At the r2SCAN+rVV10 level, the reaction Si-CH3 + H2 → Si-H + CH4 of one molecule with one Si-CH3 bond in hydrogenated amorphous SiCN with 39 atomic percent hydrogen (simulated as Si36N22C28H54) (molecule alongside but not yet reacted, at one 1.86 Å bond between the attacked Si (bonded to 3 N, 1 C) and the leaving C (bonded to 3 H, 1 Si, at 109°, 112° and 113° to the bond), selected for its low transition state) (remark: the glass is a bond-switching model) shows a Bader charge of the attacked Si of 3.03 e, a Bader charge of the leaving C of -0.72 e, a Bader charge of the molecule's attacking H of 0.00 e and a Bader charge of the transferred H of 0.00 e.